crystal; symmetry; system; theory; remark; result; measured
zirconium tantalum aluminum carbide ZrTa₂AlC₄; P1, triclinic; -; PBEsol; -; volume 11.1 Å³/atom; -
As₂GaIn₃N₂; Cm, monoclinic; -; PBEsol; -; "shear modulus (Hill average) 36.75 GPa; Young's modulus (Hill average) 96.77 GPa; Poisson's ratio (Hill average) 0.317; Vickers hardness (empirical estimate) 5.549 GPa; longitudinal speed of sound in a polycrystal 4.681 km/s; transverse speed of sound in a polycrystal 2.425 km/s"; -
AuAg₂ intermetallic; Immm, orthorhombic; -; PBEsol; -; volume 16.7 Å³/atom; -
Pd8CuIn2; C2/m; (100) surface, 20.0 Å film; N12; -; work function 4.06 eV; -
EuH2C2O6; Amm2; B substituting for C (site 1 of 3), 1 in 8; PBEsol; -; "net spin moment of the cell 25 μB; largest spin moment on one atom 6.250 μB"; -
BiSiTe₃; -; neutral Si-on-Bi antisite in a sheet, cell size N_atoms = 30; HSE06; -; ionization energy 5.18 eV; -
Au₂Ag intermetallic; Pnma, orthorhombic; (100) surface plane, 5.8 Å slab; r²SCAN; -; surface energy 1.09 J/m2; -
Rh₁₂Ti₃Al intermetallic; Fmm2, orthorhombic; -; PET-MAD-S 1.6 (machine-learned potential); -; "shear modulus (Hill average) 93.45 GPa; Young's modulus (Hill average) 245.2 GPa; highest zone-centre vibration of the computed cell 269.8 cm⁻¹; energy of mixing from Rh3Al and Rh3Ti in the Pmmn structure -4.476 meV/atom; Poisson's ratio (Hill average) 0.312; longitudinal speed of sound in a polycrystal 5.731 km/s"; -
As₂K₂OSc₂; I4/mmm, tetragonal; neutral interstitial As, 35-atom supercell, referenced to the pure elements; HSE06; doubtful: it includes the strain energy of another functional's geometry; formation energy 2.40 eV; -
Mo2RhNi; I4/mmm; (100) surface, 5.6 Å film; LDA; -; work function 4.74 eV; -
STe₃Zr₅; Cm, monoclinic; -; PBEsol; -; "density of states within about 0.4 eV of the Fermi level 0.637 states/eV per atom; energy of mixing from Zr5Te4 and Zr5S4 in the I4/m structure 12.62 meV/atom"; -
MnHfSb2; P-3m1; (10-10) surface, 6.9 Å film; HSE12; -; net magnetic moment 1.07 μB/atom; -
rubidium silver indium chloride RbAgInCl₆; C2, monoclinic; -; PBEsol; -; volume 30.6 Å³/atom; -
MgZnGa intermetallic; P-6m2, hexagonal; (11-20) surface plane, 6.5 Å slab; PBEsol+D3(BJ); -; work function 4.20 eV; -
layered LiRhO2; R-3m; Mg substituting for Li, 1 in 13; r²SCAN; -; largest spin moment on one atom 0.095 μB; -
niobium gallium carbide Nb₂GaC; R3m, rhombohedral; -; PBEsol; -; density of states within about 0.4 eV of the Fermi level 0.361 states/eV per atom; -
thallium mercury selenide Tl₂HgSe₂; Pbam, orthorhombic; -; r²SCAN; -; formation energy -0.36 eV/atom; -
vanadium carbide V₃C; Pnma, orthorhombic; -; rev-vdW-DF2; doubtful: it includes the strain energy of another functional's geometry; formation energy -0.37 eV/atom; -
LaTaO4; I41/a; (101) surface, 4.9 Å film; HSE06; -; electron affinity 2.09 eV; -
Sc4AgAuHgAl; C2/m; -; PET-MAD-S 1.6 (machine-learned potential); -; formation energy -0.53 eV/atom; -
Mg₂RhAu intermetallic; P4/mmm, tetragonal; -; PBEsol; -; lowest optical phonon at the zone centre (negative if imaginary) 111.8 cm⁻¹; -
zirconium vanadium telluride Zr₃VTe₈; R-3m, rhombohedral; -; PBEsol+DMFT; -; "largest lasting moment of a d shell in the paramagnet 2.007 μB; largest instantaneous moment of a d shell 2.531 μB"; -
RuCo₃ intermetallic; P-6m2, hexagonal; -; r²SCAN; -; "lattice constant a 2.568 Å; lattice constant c 8.119 Å"; -
PdAu7; Fm-3m; Ni substituting for Pd, 1 in 4; HSE06; -; substitution energy 1.10 eV; -
tin silicide SnSi₅; P3m1, trigonal; -; N12-SX; -; density of states within about 0.4 eV of the Fermi level 0.041 states/eV per atom; -
tetragonal WO3; P4/ncc; (101) surface, 6.6 Å film; HSE03; -; electron affinity 6.08 eV; WO3 (P21/c): electron affinity = 6.4 eV
FInS₄Sb₂; -; Mg incorporated on the Sb sublattice (5-fold site) in a sheet, 1 of 8 replaced; r2SCAN+D3(BJ)-ATM; doubtful; ionization energy 5.93 eV; -
NbWAl₆ intermetallic; C2/m, monoclinic; (010) surface plane, 5.8 Å slab; PET-OMat-S (machine-learned potential); -; surface energy 1.87 J/m2; -
zirconium lead selenide Zr₅Pb₃Se; P6₃/mcm, hexagonal; -; LDA; -; density of states within about 0.4 eV of the Fermi level 0.547 states/eV per atom; -
ZrAuInSn intermetallic; Pmmm, orthorhombic; neutral Zr-on-Sn antisite, 32-atom supercell, referenced to the pure elements; r²SCAN; -; formation energy -0.54 eV; -
Pt₅Al₃ intermetallic; Pbam, orthorhombic; Au incorporated on the Pt sublattice (next to 5 Al and 7 Pt), 1 of 20 replaced; HSE06; -; substitution energy 1.33 eV; -
LaYAgZn; F-43m; (110) surface, 7.7 Å film; PBEsol; -; surface energy 0.98 J/m2; -